DFT results

With LAK on r²SCAN geometries, we obtain for a Zn atom (bonded to 5 O; to 4 O without the defect; 2.36 Å from the defect) at interstitial H (charge -1; as a hydroxyl; nearest metals Zn at 2.2 Å, Zn at 2.3 Å, Zn at 2.3 Å, Zn at 2.4 Å and Zn at 2.5 Å) in amorphous Ga-Zn mixed oxide with a molar Ga-to-Zn ratio of 1:5 (remark: such values missed their lab check; a learned potential made the glass; it may ionize in a larger cell; metals trap two of the electrons, and in HSE06 such forms are almost never as stable as charge +1) a ⁶⁷Zn NQCC (C_Q) of 17.4 MHz.

Calculations on a Zn atom (bonded to 4 O; 3.15 Å from the defect) at an O vacancy (charge +2; the missing O was bonded to 1 Ga and 2 Zn; nearest metals Zn at 2.3 Å, Zn at 2.6 Å, Ga at 2.9 Å, Zn at 3.1 Å and Zn at 3.1 Å) in amorphous Ga-Zn mixed oxide with a molar Ga-to-Zn ratio of 1:2 with DFT-r2SCAN (remark: such values missed their lab check; a learned potential made the glass) yield a ⁶⁷Zn NQCC (C_Q) of 22.3 MHz and a quadrupolar asymmetry parameter ηQ of 0.88.